With SevenNet-0+D3(BJ) (machine-learned potential), we obtain for the (0001) face of InGaO3 [R-3] (9.4 Å thick) a surface energy of 1.32 J/m².